Calculated properties

crystal & case & functional & remark & result \\
\hline
zero-bias junction of FE Hf$_{0.5}$Zr$_{0.5}$O$_2$(001) (Pca2_1) with Ti-terminated TiN(111) on both sides & 8 cation planes thick, ordered alloy, rock-salt TiN strained to fit the film, abrupt single-domain model, polarization counted from cubic fluorite, with Al in place of the metal of the electrode's first plane at its top interface, polarized away from the top interface, planes counted from the interface that the polarization points away from & r2SCAN+rVV10 & not checked against measurements; the film became distorted at an interface & N(E$_F$) in cation plane 7 0.058 per eV per cation; N(E$_F$) in cation plane 8 0.26 per eV per cation \\
wurtzite-phase Zn$_{0.67}$Mg$_{0.33}$O(0001) layer between two tungsten (110) contacts held at the same potential & 8 cation planes thick, ordered alloy with zigzag chains of the rarer cation, bcc W strained to fit the film, single domain, planes counted from the interface that the polarization points away from & r2SCAN+rVV10 & not checked against measurements; the electrode is strained by up to 5.7%; an interface reacted & N(E$_F$) in cation plane 7 0.0060 per eV per cation; N(E$_F$) in cation plane 8 0.052 per eV per cation \\
(001)-oriented polar orthorhombic Hf$_{0.5}$Zr$_{0.5}$O$_2$ (space group Pca2_1) between short-circuited (110)-oriented molybdenum electrodes & 8 cation planes thick, ordered alloy, bcc Mo strained to fit the film, abrupt single-domain model, polarization counted from cubic fluorite, with V in place of all the outermost cations and 1/2 O added for each outermost cation at its top interface, polarized away from the top interface, planes counted from the interface that the polarization points away from & r2SCAN+rVV10 & not checked against measurements & N(E$_F$) in cation plane 7 0.0075 per eV per cation; N(E$_F$) in cation plane 8 0.16 per eV per cation \\
wurtzite-phase Al$_{0.67}$Sc$_{0.33}$N(0001) layer between two molybdenum (110) contacts held at the same potential & 8 cation planes thick, ordered alloy with zigzag chains of the rarer cation, bcc Mo strained to fit the film, abrupt single-domain model, with 1 N removed and 1 O added for each outermost cation at its top interface, polarized toward the top interface, planes counted from the interface that the polarization points away from & r2SCAN+rVV10 & not checked against measurements & N(E$_F$) in cation plane 7 0.0041 per eV per cation; N(E$_F$) in cation plane 8 0.098 per eV per cation \\
a shorted capacitor of polar (Pca21) Hf0.5Zr0.5O2 (001) between Ta-ended TaN(111) electrodes & 8 cation planes thick, ordered alloy, rock-salt TaN strained to fit the film, abrupt single-domain model, polarization counted from cubic fluorite, with 1/2 N added for each outermost cation at its top interface, polarized away from the top interface, planes counted from the interface that the polarization points away from & r2SCAN+rVV10 & not checked against measurements; an electrode reconstructed & N(E$_F$) in cation plane 7 0.0074 per eV per cation; N(E$_F$) in cation plane 8 0.17 per eV per cation \\
a shorted capacitor of tetragonal (P4mm) PbTiO3 (001) between Al(001) electrodes & 16 cation planes thick, ending in TiO2 below and PbO above, fcc Al strained to fit the film, abrupt single-domain model, polarized away from the top interface, planes counted from the interface that the polarization points away from & r2SCAN+rVV10 & not checked against measurements; an electrode reconstructed & N(E$_F$) in cation plane 7 0.0016 per eV per cation; N(E$_F$) in cation plane 8 0.17 per eV per cation; N(E$_F$) in cation plane 9 0.0037 per eV per cation; N(E$_F$) in cation plane 10 0.42 per eV per cation; N(E$_F$) in cation plane 11 0.0058 per eV per cation; N(E$_F$) in cation plane 12 0.65 per eV per cation \\
Au(001) top electrode / P4mm PbTiO$_3$(001) / SrO-terminated SrRuO$_3$(001) bottom electrode stack under short-circuit conditions & slab of 17 cation planes, TiO$_2$-terminated, cubic perovskite SrRuO$_3$ and fcc Au strained to fit the film, sharp single-domain model, P directed toward the bottom interface, planes indexed from the top & r2SCAN+rVV10 & not checked against measurements; the top electrode is strained by up to 5.7% & N(E$_F$) in cation plane 7 1.4e-05 per eV per cation; N(E$_F$) in cation plane 8 9.2e-06 per eV per cation; N(E$_F$) in cation plane 9 1.2e-05 per eV per cation; N(E$_F$) in cation plane 10 4.9e-05 per eV per cation; N(E$_F$) in cation plane 11 0.00083 per eV per cation; N(E$_F$) in cation plane 12 0.00045 per eV per cation \\